Ca2ThS4 (space group Cmmm, #65), [001] axis strained uniaxially by -3%
functional: r2SCAN
computed smallest direct gap: 2.995 eV